Simulation summary

formula	space group	method	formation energy from the elements [eV per atom]
InSn3Se4	P4/mmm	r²SCAN+rVV10	-0.46